At the vdW-DF2 level, MgCd2SeSTe in Cm (+1% biaxial strain in the (001) plane) shows a computed direct band gap of 0.658 eV.